Calculated properties

Calculations on a (010) slab of monoclinic Tl₂HfSe₃ (P2₁/m) (thickness t = 7.9 Å) with HSE yield an ionization potential of 5.81 eV.

With r²SCAN, we obtain for a (10-11) slab of rhombohedral Nb₇Mn₆ (R-3m) (thickness t = 4.2 Å) a net magnetic moment μ of 1.42 μB per atom.

Calculations on a (100) slab of orthorhombic thallium nickelate (TlNiO₃) (Pnma) (thickness t = 5.3 Å) with HSE yield a maximum site-projected spin moment of 0.934 Bohr magnetons.

With HSE12s, we obtain for a (110) slab of tetragonal Pd₃CuIn₂ (P4/mmm) (thickness t = 4.6 Å) a density of states N(E) averaged over approximately EF ± 0.2 eV of 0.391 states/eV per atom.

Calculations on a (010) slab of monoclinic Fe₂Pt₂PdNi (Cm) (thickness t = 3.8 Å) with r²SCAN yield a work function Φ of 4.84 eV.

Calculations on rhombohedral MgY₃Zn₄ (R-3m) with BEEF-vdW yield a density of states N(E) averaged over approximately EF ± 0.4 eV of 0.654 states/eV per atom.

With r²SCAN, we obtain for N substituting for S (6-fold site) in Sr3MgY3S8 (R-3m) (1 in 16) a density of states N(E) averaged over approximately EF ± 0.4 eV of 0.142 states/eV per atom.

With HSE, we obtain for VCrB2 (Amm2) a density of states N(E) averaged over approximately EF ± 0.4 eV of 0.359 states/eV per atom.

Calculations on the (001) surface of Ti4PdS8 (I-4m2) (9.9 Å film) with r²SCAN yield a theoretical Eg of 0.00 eV.

With r²SCAN, we obtain for a (100) slab of tetragonal CrFe₃Ir₄ (I4/mmm) (thickness t = 9.3 Å) (remark: doubtful) a work function Φ of 5.04 eV.

With GGA-PBEsol, we obtain for a neutral Te vacancy (next to 2 Cd and 2 Mg) in Mg2Cd2HgTe5 (C2) (30-atom cell, from the pure elements) a formation energy E_f of 2.70 eV.

With HSEsol, we obtain for a (10-11) slab of trigonal RaSb₂O₆ (P-31m) (thickness t = 11.0 Å) (remark: doubtful: it includes the strain energy of another functional's geometry) a γ_surf of 0.85 J/m2.

Calculations on a Bi substitutional on Si (site 1 of 4) in monoclinic TiSi₂C₃ (Cm) (1 out of 16) with HSE (remark: doubtful: it includes the strain energy of another functional's geometry) yield a ΔE_sub of 4.92 eV.

Calculations on the (100) surface of Pd2Au2Bi (P4/mbm) (14.5 Å film) with r²SCAN yield a mean nearest-neighbour distance of 2.737 Å, a slab thickness between the outermost nuclei of 12.88 Å and a min. internuclear distance of 2.715 Å.

Calculations on monoclinic Ba₂Al (C2/m) with GGA-PBEsol yield a density of states N(E) averaged over approximately EF ± 0.2 eV of 1.488 states/eV per atom.

With r²SCAN, we obtain for a 2D form of ordered UO₂Br₀.₅Cl₀.₅ an ionization potential of 6.71 eV.

With r²SCAN, we obtain for a (100) slab of orthorhombic SrSnS₂ (Pmn2₁) (thickness t = 6.2 Å) a theoretical Eg of 0.00 eV.

With r2SCAN+D3(BJ), we obtain for a neutral Nb antisite on the Zr site (next to 1 C and 5 N) in tetragonal Zr₅NbCN₅ (P4/mmm) (48 atoms per supercell) a density of states N(E) averaged over approximately EF ± 0.4 eV of 0.290 states/eV per atom.

With PET-OMat-S (machine-learned potential), we obtain for monoclinic Sr₂N₂Cl (C2/c) a formation energy from the elements of -1.26 eV per atom.

With SCAN+rVV10, we obtain for a (100) slab of tetragonal Cs₂MgBr₄ (I4/mmm) (thickness t = 8.0 Å) (remark: doubtful: it includes the strain energy of another functional's geometry) a γ_surf of 0.25 J/m2.

With BLYP, we obtain for the (100) surface of SrPdP (I41md) (10.5 Å film) (remark: doubtful: it includes the strain energy of another functional's geometry) a γ_surf of 0.77 J/m2.

Calculations on a (11-20) slab of rhombohedral BeZn₃S₂Se₂ (R3m) (thickness t = 7.6 Å) with SG4 yield a conduction band minimum below the vacuum level of 3.38 eV.

With MACE-MPA-0 (machine-learned potential), we obtain for trigonal ScAg₂InO₄ (P-3m1) a formation energy from the elements of -1.80 eV per atom.

Calculations on a Cd substitutional on Ag in rhombohedral Ca₃Ag₂Al₇ (R-3m) (1 out of 8) with AM05 (remark: doubtful: it includes the strain energy of another functional's geometry) yield a ΔE_sub of 0.40 eV.